compound; symmetry; case; method; magnetic moment [μB per atom]
Nb3Co3Pt2; #25; on the lattice of Mo3Co3Pt2; PBEsol; 0.36